Computed values

unsaturated bond on a Si atom bonded to three O atoms, close to the interface of SiO2 on Si(001), 3.1 Å into the amorphous SiO2 from interface 1, total charge 0, reaction: Si• + H2O → Si-OH + H
functional: RPBE
remark: one path at one site in one model; the bonds that change differ from those named; the released atom ends up bonded, not free; not checked against measurements
energy of the transition state relative to the neutral dangling bond alone and H2O in the gas: 0.37 eV
energy of the final state relative to the neutral dangling bond alone and H2O in the gas: -1.15 eV

gallium dangling bond back-bonded to three nitrogen atoms near the interface of HfO2 with the (0001) surface of GaN, 0.7 Å into the GaN from interface 1, the Ga face, (0001), of GaN against HfO2, total charge 0, reaction: Ga• + H2O → Ga-OH + H
functional: LC-ωPBE
remark: one path at one site in one model; the released atom ends up bonded, not free; a doubtful saddle; no saddle lies above both ends; more than one step, with one saddle converged; not checked against measurements
energy of the transition state relative to the neutral dangling bond alone and H2O in the gas: 0.36 eV

Ge dangling-bond defect (three Si nearest neighbors) near the interface of SiO2 with (001)-oriented relaxed Si0.75Ge0.25, 0.5 Å into the Si0.75Ge0.25 from interface 2, total charge 0, reaction: Ge• + H2O → Ge-OH + H
functional: HISS
remark: one path at one site in one model; the released atom ends up bonded, not free; an end point may not be fully relaxed; not checked against measurements
energy of the transition state relative to the neutral dangling bond alone and H2O in the gas: 1.27 eV
energy of the final state relative to the neutral dangling bond alone and H2O in the gas: 0.40 eV